Q: What does r²SCAN+U give for the copper zinc oxide Cu2ZnO4 (I41/amd, #141)?
A: The net spin moment is 0.00 μB/atom.

Task: estimate the r2SCAN result for intermetallic Gd2Co2Al (Immm, #71).
Answer: bulk modulus 79 GPa

Q: What does r2SCAN give for a (131) slab of scandium nickel silicide ScNi4Si (Cmmm, #65) (no spin)?
A: The E_vac − EF is 4.44 eV.

Q: What does r2SCAN give for pyrochlore Ca2Ir2O7?
A: The formation energy per atom is -1.79 eV per atom.

Task: estimate the r2SCAN result for CeRuGe5 (C2/m) (remark: the magnetic order is undecided).
Answer: net spin moment 0.00 μB/atom

Q: What does r2SCAN give for CaSi7N10 (Pc)?
A: The mass density is 2.94 g/cm³, the energy relative to competing phases is 54 meV per atom and the cohesion energy is 5.87 eV per atom.

Task: estimate the r2SCAN result for intermetallic YIn2Pb (P4/mmm, #123).
Answer: volume 26.0 Å³ per atom

Q: What does r²SCAN+U give for Nd2NiO4 (Cmce)?
A: The formation energy per atom is -2.97 eV per atom.

Q: What does HSEsol give for chalcopyrite BeGeAs2?
A: The net spin moment is 0.00 μB/atom.

Q: What does G0W0 from r²SCAN, with r²SCAN's spin-orbit correction give for the lithium molybdenum sulfide Li2Mo3S4 (P1, #1) (light: 405, lifetime: 1, gap: G0W0, bands: semilocal)?
A: The calculated absorber band gap in the cell is 1.99 eV.

Task: estimate the r2SCAN result for the zirconium iron silicide ZrFe5Si3 (P63/m, #176).
Answer: shear modulus μ 66 GPa and Young's modulus E 172 GPa

Task: estimate the r²SCAN+rVV10 result for Ga2Te2S (Imm2, #44).
Answer: volume 28.3 Å³ per atom

Task: estimate the r2SCAN result for the indium gallium aluminum oxide InGa2AlO6 (P-1, #2).
Answer: formation energy per atom -2.31 eV per atom

Q: What does derived from the RPA on formation and cohesion (on r²SCAN's orbitals) give for Ca2SiB2O7 (P-421m)?
A: The RPA formation energy per O atom is -5.35 eV.

Q: What does r²SCAN+rVV10 give for the sodium cadmium arsenide NaCdAs (P4/nmm, #129)?
A: The bulk modulus is 39 GPa.

Q: What does r2SCAN give for a (21-31) slab of intermetallic ZrTi3 (P63/mmc, #194)?
A: The surface energy per unit area is 2.07 J/m².

Q: What does HSE06 give for the barium aluminum phosphide Ba3Al2P4 (Pnma, #62)?
A: The calculated bandgap is 2.02 eV.

Q: What does r2SCAN give for a (331) slab of half-Heusler LiInSn (F-43m, #216)?
A: The surface energy per unit area is 0.57 J/m².

Q: What does r²SCAN+rVV10 give for the barium gallium oxide Ba4Ga2O7 (P21/c, #14)?
A: The mass density is 5.98 g/cm³, the energy relative to competing phases is -52 meV per atom and the cohesion energy is 5.41 eV per atom.

Task: estimate the r2SCAN result for Ba2FeO4 (P21/c).
Answer: volume 16.9 Å³ per atom

Task: estimate the r2SCAN result for C11b Ti2Pd.
Answer: formation energy per atom -0.45 eV per atom

Task: estimate the r2SCAN result for TaSiAs (P4/nmm).
Answer: net spin moment 0.00 μB/atom

Task: estimate the r2SCAN result for the europium magnesium hydride EuMg2H6 (P4/mmm, #123).
Answer: formation energy per atom -0.42 eV per atom

Task: estimate the AFQMC on cohesion (with the RPA's size correction) result for the barium calcium phosphide BaCa2P2 (P-3m1, #164).
Answer: E_coh (AFQMC) 3.78 eV per atom and relative correlation contribution to the cohesive energy 36.4 %